First-principles data

Y impurity at the Σ9 (221)[1-10] symmetric tilt grain boundary in face-centered cubic Cu, most energetically favourable site, 1 impurity atom per 0.77 nm² by r2SCAN => d_min(Y-Cu) at the Y solute 2.77 Å, Bader charge of the Y solute 1.68 e, Voronoi volume V_V of solute Y 16.2 Å^3